Simulation summary

tetragonal potassium niobate, uniaxial [001] strain of -3% by PBEsol => calculated band gap 1.53 eV